- TlSmTe2 (space group R-3m): r²SCAN+rVV10 elongation of the equilibrium shape 1, flatness of the equilibrium shape 1.49, share of the equilibrium shape on its main form of face 55 %, mean surface energy of the equilibrium shape 0.41 J/m², formation energy of a 5 nm particle -1.127 eV per atom, sphericity of the equilibrium shape 0.862
- tetragonal Ag5CdCl8 (silver cadmium chloride) (space group No. 82): r²SCAN+rVV10 (remark: with most of the surface rearranged) elongation of the equilibrium shape 1, flatness of the equilibrium shape 1.11, mean surface energy of the equilibrium shape 0.316 J/m², sphericity of the equilibrium shape 0.94
- langasite-type TaGa3Ba3Si2O14: r²SCAN elongation of the equilibrium shape 1.19, flatness of the equilibrium shape 1, mean surface energy of the equilibrium shape 1.11 J/m², formation energy of a 5 nm particle -2.788 eV per atom
- ScGe2 (space group Cmcm): r²SCAN+rVV10 (remark: with most of the surface rearranged) elongation of the equilibrium shape 1.09, flatness of the equilibrium shape 1.006, share of the equilibrium shape on its main form of face 43 %, mean surface energy of the equilibrium shape 1.26 J/m², formation energy of a 5 nm particle -0.430 eV per atom, sphericity of the equilibrium shape 0.95
- Pd6S (space group P-31c): r²SCAN+rVV10 elongation of the equilibrium shape 1, flatness of the equilibrium shape 1, share of the equilibrium shape on its main form of face 26 %, mean surface energy of the equilibrium shape 1.61 J/m², formation energy of a 5 nm particle 0.037 eV per atom, sphericity of the equilibrium shape 0.97
- orthorhombic CdTi2O5 (cadmium titanium oxide) (space group No. 63): r²SCAN elongation of the equilibrium shape 1.04, flatness of the equilibrium shape 1.18, share of the equilibrium shape on its main form of face 30 %, mean surface energy of the equilibrium shape 0.83 J/m², formation energy of a 5 nm particle -2.705 eV per atom, sphericity of the equilibrium shape 0.92
- hexagonal ZrRuSi (zirconium ruthenium silicide) (space group No. 189): r²SCAN elongation of the equilibrium shape 1, flatness of the equilibrium shape 1.09, mean surface energy of the equilibrium shape 2.177 J/m², formation energy of a 5 nm particle -0.713 eV per atom, sphericity of the equilibrium shape 0.94
- hexagonal Ba-Zn compound Ba3Zn5 (space group No. 194): r²SCAN+rVV10 elongation of the equilibrium shape 1, flatness of the equilibrium shape 1.15, share of the equilibrium shape on its main form of face 34 %, mean surface energy of the equilibrium shape 0.69 J/m², formation energy of a 5 nm particle -0.063 eV per atom, sphericity of the equilibrium shape 0.95